Calculated properties

amorphous In-Ga-Zn oxide (In:Ga:Zn = 10:1:1), O atom (bonded to 3 In and 1 Zn; 3.58 Å from the defect) at an O vacancy (charge 0; the missing O was bonded to 2 In and 1 Ga; nearest metals In at 1.7 Å, In at 1.8 Å, Ga at 2.2 Å, In at 3.6 Å and Zn at 3.8 Å) / LAK on r2SCAN geometries (remark: such values missed their lab check; a learned potential made the glass; it may ionize in a larger cell) / ¹⁷O QCC (C_Q): 3.59 MHz
gaseous Mo(EtCp)2, name: bis(ethylcyclopentadienyl)molybdenum / binary-encounter-Bethe (BEB) theory on Hartree-Fock orbitals with an ωB97M-V threshold (remark: not checked against measurements; Hartree-Fock's electronic state may differ from DFT's) / electron-impact ionization rate constant (Maxwellian EEDF, Te = 2 eV): 2.4e-15 m³/s / electron-impact ionization rate constant (Maxwellian EEDF, Te = 3 eV): 1.3e-14 m³/s / electron-impact ionization rate constant (Maxwellian EEDF, Te = 5 eV): 6.2e-14 m³/s / electron-impact ionization rate constant (Maxwellian EEDF, Te = 10 eV): 2.8e-13 m³/s
2H-MoS2 (space group P63/mmc) doped with 2.3×10²¹ cm⁻³ arsenic occupying 6.25% of the sulfur sites, layered crystal in bulk form, neutral dopant superlattice, r2SCAN+rVV10 cell parameters of the undoped host, SOC excluded / HSE06 on r2SCAN+rVV10 geometries (remark: this method missed its lab check) / theoretical change in Eg with doping (host-like valence edge to host-like conduction edge): -0.279 eV
melt-quenched amorphous InGaZnO4 (quench rate 3 K/ps), O atom (bonded to 1 In, 1 Ga and 2 Zn; 3.71 Å from the defect) at interstitial H (charge +1; as a hydroxyl; nearest metals Ga at 2.3 Å, Ga at 2.6 Å, In at 2.8 Å, In at 3.1 Å and In at 3.1 Å) / HSE06 on r2SCAN geometries (remark: such values missed their lab check; a learned potential made the glass) / ¹⁷O QCC (C_Q): 4.99 MHz
cubic NiAl (nickel monoaluminide) [Pm-3m, #221], Fe atom occupying a Ni lattice site / RPBE on r2SCAN geometries (remark: not checked against measurements) / defect formation energy of dissolved Fe, chemical potentials fixed by bulk Fe and bulk Ni: 0.70 eV
reaction SiBr* → Br* + Si* on Si-terminated C49-TiSi2(021) (axes a < c < b) / rev-vdW-DF2 / Si-Br bond length in the transition state (breaking bond): 2.79 Å / magnitude of the TS imaginary frequency with the slab atoms held fixed: 50 cm^-1 / total net Bader charge of the adsorbed species in the TS geometry: -0.59 e / ΔZPE‡ (forward): -0.01 eV
In-Ga-O in the amorphous phase (In:Ga at. ratio 3:1), O atom (bonded to 2 In and 1 Ga at 1.87 to 2.15 Å), pristine, quenched model 3 / r2SCAN (remark: such values missed their lab check; a learned potential made the glass) / ¹⁷O QCC (C_Q): 5.57 MHz / quadrupolar asymmetry parameter ηQ: 0.24
gas-phase dissociative ionization e⁻ + HfCl4(NMe3) → HfCl3(NMe3) + Cl⁺ + 2 e⁻ / B2GP-PLYP-D3(BJ)//ωB97X-D3(BJ) (remark: not checked against measurements) / reaction threshold energy from thermochemistry at 0 K: 18.08 eV
AlH3 adsorbed on the Mo(110) surface / rev-vdW-DF2 (remark: this method missed its lab check; some starts fell apart, so it may be short-lived) / adsorption energy (negative values indicate binding): -3.19 eV / E_form (ref. Al(s), H2(g)): -1.81 eV
rock-salt titanium monocarbide, W atom occupying a Ti lattice site / PBEsol (remark: not checked against measurements) / relaxation volume: 0.1 Å^3 / rate of change of formation energy with (001) in-plane biaxial tensile strain: -2 meV/% / strain coefficient of the formation energy for uniaxial stress along [100], tension positive: -1 meV/%
argutite (germania), diffusion of interstitial H, path: the lowest for long-range travel along one line, charge +1 / HSE06 (remark: not checked against measurements) / migration energy ΔEm: 0.73 eV / ΔVm (> 0 if the migration barrier rises under compression): -0.3 Å^3 / biaxial strain sensitivity of the activation energy for migration, (001) plane, tension positive: -3 meV/% / lower limit over orientations of the slope of hopping barrier versus tensile strain, uniaxial loading along [100]: -17 meV/% / (∂Em/∂ε)_max over orientations, uniaxial stress along [100], tension positive: 15 meV/%
an isolated pair of neutral Zr and Mo atoms, lowest electronic state found, classical scattering by the repulsive part of the potential, by centre-of-mass energy / scalar-relativistic CCSD(T) (remark: not checked against measurements; less sure, as one determinant describes the pair poorly) / transport cross-section σtr at E = 100 eV: 4.47 Å² / transport cross-section σtr at E = 300 eV: 3.00 Å² / transport cross-section σtr at E = 1000 eV: 1.71 Å²